Calculated properties

1. Sr2Pb (Pnma): r²SCAN net magnetic moment μ 0.00 Bohr magnetons per atom
2. Cd$_2$SbAs (Pca2$_1$, #29): r²SCAN+rVV10 ΔH$_f$ -0.11 eV atom⁻¹
3. Nb$_3$W (Fm$\bar{3}$m, #225): GGA-PBEsol compression modulus 215 GPa
4. Li$_2$RuSi$_3$ (P6$_3$/mmc, #194), spin-orbit: if heavy: isotropic Eliashberg theory in r²SCAN r2SCAN superconducting transition temperature from isotropic Eliashberg theory including any spin-orbit correction 20.3 K
5. K$_4$ZnMnV$_4$O$_{14}$ (P$\bar{4}$, #81): r²SCAN+U (remark: the magnetic order is undecided) net magnetic moment μ 0.21 Bohr magnetons per atom
6. HfZrO4 (I-4m2): DD-r²SCANH with spin-orbit coupling calculated energy band gap 6.86 eV
7. Fe2NiPd (P4/mmm), (111) surface: r²SCAN vacuum work function 4.76 eV
8. Al$_6$Ge$_4$O$_{15}$ (R3, #146): r²SCAN compression modulus 156 GPa